DFT results

Compound  System  Theory  Highest occupied orbital energy (1.6 Å apart) [eV]  Highest occupied orbital energy (1.8 Å apart) [eV]  Highest occupied orbital energy (2 Å apart) [eV]  Highest occupied orbital energy (2.2 Å apart) [eV]  Highest occupied orbital energy (2.4 Å apart) [eV]  Highest occupied orbital energy (2.6 Å apart) [eV]
an isolated pair of neutral Hf and Hg atoms  lowest electronic state found  scalar-relativistic r²SCAN  -4.07  -3.79  -3.64  -4.22  -4.16  -4.08